Simulation summary

Within r²SCAN, spinel magnesium indium oxide (space group Fd-3m) is found to have an electronic permittivity by r2SCAN of 3.66. Cu3F4H2O2 (space group P21/c) was studied in r2SCAN+U+rVV10, where its bulk modulus equals 75 GPa.